compound & system & theory & remark & shortest bond from adsorbate W to surface Ni [Å] \\
\hline
WOCl$_{4}$ on an initially clean (110) surface of NiAl & not dissociated, surface concentration 1.08E14 cm-2 & rev-vdW-DF2 & partly dissociated, with a bond stretched by over 18% & 2.48 \\